formula & space group & theory & result \\
\hline
CsRbLi$_{2}$I$_{4}$ & Imm2, No. 44 & r²SCAN & conduction-band effective mass 0.36 mₑ \\
YV$_{2}$Al$_{4}$ & I4/mmm, No. 139 & HSE & density of states within about 0.2 eV of the Fermi energy 0.392 states/eV per atom \\